Q: What does r²SCAN+rVV10 with HSE06 band edges give for Cr(110) [Im-3m] on a C(110) [Fd-3m] substrate (remark: this method failed a lab check: a barrier's change between two metals on one substrate)?
A: The electron barrier is 4.12 eV and the hole barrier is 1.19 eV.

Q: What does r²SCAN+rVV10 give for Tl7Ca2Cd12Te9F17 in P-4m2?
A: The volume is 24 Å³ per atom.

Task: estimate the r²SCAN+rVV10 result for BiOCl(001) [P4/nmm] on Bi2SiO5(100) [Cmc21].
Answer: shortest distance across 2.99 Å and interface dipole -0.375 eV

Q: What does r²SCAN+rVV10 give for GaSb(110) [F-43m] on Lu2O3(110) [Ia-3]?
A: The work of separation is 0.586 J/m², the shortest distance across is 1.90 Å and the interface dipole is 1.17 eV.

Task: estimate the r²SCAN+rVV10 result for Ti6O(0001) [P-31c] on AlSb(111)B [F-43m].
Answer: shortest distance across 2.75 Å and interface dipole -0.581 eV

Task: estimate the r²SCAN+rVV10 with HSE06 band edges result for Co(0001) on top of KMgF3(110) (cubic perovskite type).
Answer: electron barrier 3.38 eV

Task: estimate the r²SCAN+rVV10 with HSE06 band edges result for a film of Lu2SiO5(10-1) [C2/c] on GaSb(110) [F-43m].
Answer: valence offset (film less substrate) -4.17 eV and conduction offset (film less substrate) 1.73 eV

Q: What does r²SCAN+rVV10 give for TiN(100) [Fm-3m] on ScTe(10-11) [P63/mmc]?
A: The work of separation is 1.34 J/m², the shortest distance across is 2.18 Å and the contact potential is -0.856 eV.

Task: estimate the HSE06 with spin-orbit coupling where it matters, at 300 K result for BiMgZnInO6 in R3.
Answer: density-of-states mass of the electrons in HSE06 0.27 mₑ

Task: estimate the HSE06 result for KBeAs in Pnma.
Answer: computed band gap 2.3 eV

Task: estimate the r²SCAN+rVV10 result for F-43m AlP(110) on I-42d CuGaS2(110).
Answer: work of separation 1.89 J/m², shortest distance across 2.23 Å and interface dipole -0.0602 eV

Task: estimate the HSE06 + SOC result for CdS0.5625Te0.4375/Zn0.875Cd0.125Se0.125Te0.875 on ZnTe(001).
Answer: electron barrier from the first layer into the second 0.858 eV, hole barrier from the first layer into the second -0.391 eV, computed first layer's gap 1.29 eV and computed second layer's gap 1.76 eV

Q: What does r²SCAN+rVV10 give for Pt(100) [Fm-3m] on PbBi2S4(001) [Pnma]?
A: The shortest distance across is 2.28 Å and the interface dipole is 0.713 eV.

Task: estimate the r²SCAN+rVV10 with HSE06 band edges result for a film of SrO(100) [Fm-3m] on GaS(0001) [P63/mmc].
Answer: valence offset (film less substrate) 0.874 eV and conduction offset (film less substrate) 3.37 eV

Task: estimate the r2SCAN result for hafnium molybdenum carbide (HfMoC2) in P63/mmc.
Answer: bulk modulus 305 GPa

Q: What does r2SCAN give for gallium titanium oxide (Ga2Ti2O7) in C2/m?
A: The formation energy is -2.7 eV per atom.

Task: estimate the r²SCAN+rVV10 with HSE06 band edges result for a film of Li2Te(110) [Fm-3m] on CdSe(10-10) [P63mc].
Answer: valence offset (film less substrate) 0.316 eV and conduction offset (film less substrate) 1.78 eV

Q: What does r²SCAN+rVV10 give for RbCl(110) [Fm-3m] on CdTe(110) [F-43m], coincidence cell 2?
A: The work of separation is 0.462 J/m², the shortest distance across is 2.69 Å and the interface dipole is -1.58 eV.

Task: estimate the r²SCAN+rVV10 with HSE06 band edges result for AuZn(110) [Pm-3m] on a LiI(100) [Fm-3m] substrate (remark: this method failed a lab check: a barrier's change between two metals on one substrate).
Answer: electron barrier 3.15 eV and hole barrier 1.81 eV

Q: What does r²SCAN+rVV10 with HSE06 band edges give for a film of La2TiO5(001) [Pnma] on SiC(110) [F-43m]?
A: The valence offset (film less substrate) is -2.12 eV and the conduction offset (film less substrate) is 0.753 eV.

Task: estimate the r²SCAN+rVV10 result for intermetallic Hf6CuSn2 in P-62m.
Answer: bulk modulus 129 GPa

Q: What does r²SCAN+rVV10 give for AlSb(110) [F-43m] on RbTmO2(0001) [R-3m], coincidence cell 2?
A: The work of separation is 0.321 J/m², the shortest distance across is 3.73 Å and the interface dipole is 2.81 eV.

Q: What does r²SCAN+rVV10 give for Fm-3m KH(100) on I4/mmm BaO2(001)?
A: The work of separation is 0.640 J/m², the shortest distance across is 2.50 Å and the interface dipole is -1.09 eV.

Q: What does r²SCAN+rVV10 with HSE06 band edges give for Pna21 BeSiN2(010) on P42/mnm SnO2(100), fit 2?
A: The valence offset (film less substrate) is 1.11 eV and the conduction offset (film less substrate) is 4.76 eV.

Q: What does r²SCAN+rVV10 with HSE06 band edges give for PdCoO2(0001) [R-3m] on a ZnS(111)A [F-43m] substrate (remark: this method failed a lab check: a barrier's change between two metals on one substrate)?
A: The electron barrier is 0.969 eV and the hole barrier is 2.44 eV.

Task: estimate the r²SCAN+rVV10 with HSE06 band edges result for F-43m ZnTe(111)B on P-3m1 Ag2BaS2(0001).
Answer: valence offset (film less substrate) 0.770 eV and conduction offset (film less substrate) 0.817 eV

Q: What does r²SCAN+rVV10 give for Pnnm Ti2Se(010) on Pm-3m CsCl(110)?
A: The shortest distance across is 2.51 Å.

Task: estimate the r2SCAN result for Ti4SiN3 in P63/mmc.
Answer: magnetic moment 0.0 μB per atom

Q: What does an estimate of the branch point (r²SCAN+rVV10) give for CaCdAsF in P4/nmm?
A: The height of the branch point above the valence-band top is -0.28 eV.

Task: estimate the r²SCAN+rVV10 result for K2Te(110) [Fm-3m] on Bi2TeO5(100) [Aem2].
Answer: work of separation 0.387 J/m², shortest distance across 2.72 Å and interface dipole -0.478 eV

Task: estimate the r²SCAN+rVV10 result for Fm-3m LiF(100) on Fm-3m Ar(100), fit 2.
Answer: work of separation 0.0853 J/m², shortest distance across 3.59 Å and interface dipole -0.0211 eV

Q: What does r2SCAN give for calcium hafnium nitride (CaHf3N4) in R-3m?
A: The shear modulus is 161 GPa and the Young's modulus is 390 GPa.